Calculated properties

SevenNet-0+D3(BJ) (machine-learned potential) predicts that Si<sub>P</sub> in Cu<sub>3</sub>PS<sub>4</sub> (copper thiophosphate) [I-42m] (1 out of 4) has a substitution energy of -1.3 eV.
HSE06 gives ordered Zr<sub>0.25</sub>Ti<sub>0.75</sub>O<sub>2</sub> [Pm] a median energy of optical excitations of 8.515 eV and an alloy formation enthalpy from the Pnma parent compounds TiO<sub>2</sub> and ZrO<sub>2</sub> of 31.94 meV atom⁻¹.
r2SCAN+SOC gives HfPdNiAl [P-3m1] a mean density of states in a window of roughly ±0.4 eV centred on E<sub>F</sub> of 0.481 states/eV per atom.
r²SCAN predicts that RbNaAgSb [P2<sub>1</sub>/m] has a length of lattice vector a of 5.934 Å, a b lattice parameter of 5.860 Å and a cell parameter along the c axis of 7.596 Å.
r²SCAN gives the UPdSn(10-10) surface [P6<sub>3</sub>/mmc] (12.8 Å slab) a surface energy σ of 1.3 J m⁻².
HISS gives Cs<sub>2</sub>IrF<sub>2</sub>Br<sub>4</sub> [C2/m] a calculated HOMO-LUMO energy gap ΔE<sub>HL</sub> of 2.664 eV and a maximum local spin moment of 0.638 Bohr magnetons.
LDA gives the Sn<sub>4</sub>S<sub>5</sub>(001) surface [I4/m] (8.3 Å slab) an E<sub>vac</sub> − E<sub>F</sub> of 4.8 eV.
PBEsol predicts that a (0001)-oriented film of Sc<sub>4</sub>Co<sub>2</sub>Au (~14 Å thick, indexed on the ordered crystal's axes, outermost Sc replaced by Y) has an E<sub>vac</sub> − E<sub>F</sub> of 2.4 eV.
rVV10 gives V<sub>In</sub><sup>×</sup> (site 6 of 7) in ordered In<sub>0.875</sub>Ga<sub>0.125</sub>Te<sub>0.25</sub>Se<sub>0.75</sub> [P3m1] (simulation box of 48 atoms) a calculated HOMO-LUMO energy gap ΔE<sub>HL</sub> of 0.000 eV.
HSE12s predicts that the Zr<sub>4</sub>CSb<sub>2</sub>As(11-20) surface [P-3m1] (9.0 Å slab) (remark: doubtful: it includes the strain energy of another functional's geometry) has a surface energy σ of 1.4 J m⁻².
HSE06 predicts that the Zr<sub>2</sub>N(101) surface [I4<sub>1</sub>/amd] (8.1 Å slab) (remark: doubtful: it includes the strain energy of another functional's geometry) has a surface energy σ of 2.3 J m⁻².
r2SCAN+SOC gives the (101) surface of Ti2WGe2 [P4/mbm] (12.3 Å film) a mean density of states in a window of roughly ±0.2 eV centred on E<sub>F</sub> of 0.547 states/eV per atom.
PBEsol+SOC predicts that GdCu [Pm-3m] has a magnetic moment of 3.6 μB/atom.
r2SCAN+rVV10 predicts that Hg substituting for Ga (next to 4 As) in Ga3Al3P4As2 [P-4m2] (1 in 12) (remark: doubtful) has a total spin magnetic moment of the cell of 0.331 Bohr magnetons and a maximum local spin moment of 0.042 Bohr magnetons.
TM predicts that Sn<sub>Nb</sub> (site 1 of 4) in ordered Ta<sub>0.5</sub>Nb<sub>0.5</sub>N [P3m1] (Sn doping level: 25%) has a mean density of states in a window of roughly ±0.4 eV centred on E<sub>F</sub> of 0.338 states/eV per atom.
TM gives a neutral Ta vacancy (site 3 of 3) in Ta3Mo [I4/mmm] (32-atom cell, Mo-rich) (remark: doubtful: it includes the strain energy of another functional's geometry) an energy of formation of 3.1 eV.
PBEsol gives the (001) surface of YRuO3 [Pnma] (7.7 Å film) (remark: doubtful) a surface energy σ of 1.7 J m⁻².
r²SCAN predicts that V<sub>Ti</sub><sup>×</sup> (site 1 of 2) in Ti<sub>4</sub>GeC<sub>2</sub>P [P-6m2] (simulation box of 32 atoms) has a mean density of states in a window of roughly ±0.4 eV centred on E<sub>F</sub> of 0.431 states/eV per atom.
LDA predicts that Sn<sub>In</sub> (site 4 of 6) in In<sub>6</sub>GaPAs<sub>6</sub> [Imm2] (1 out of 12) (remark: doubtful: it includes the strain energy of another functional's geometry) has a substitution energy of 1.0 eV.
PET-OMAD-S (machine-learned potential) gives V<sub>Se</sub><sup>×</sup> (site 4 of 4) in ordered GeS<sub>0.375</sub>Se<sub>0.5</sub>Te<sub>0.125</sub> [Pm] (32-atom supercell, referenced to the pure elements) (remark: doubtful: it includes the strain energy of another functional's geometry) an energy of formation of 2.3 eV.
PBEsol gives PdNi<sub>3</sub> [P4/mmm] (remark: without LO-TO splitting) a highest Γ-point phonon frequency of 281 cm⁻¹.
r²SCAN gives Sc<sub>5</sub>RuAl<sub>4</sub> [P4/mmm] a mean atomic volume of 19 Å^3/atom.
PBEsol gives Rh<sub>Sr</sub> in tetragonal perovskite strontium hafnate (1 out of 6) a total spin magnetic moment of the cell of 3 Bohr magnetons and a maximum local spin moment of 2.030 Bohr magnetons.
r2SCAN+D3(BJ) predicts that HfSn<sub>3</sub>S<sub>6</sub>Se<sub>2</sub> [Pm] has a calculated HOMO-LUMO energy gap ΔE<sub>HL</sub> of 0.133 eV.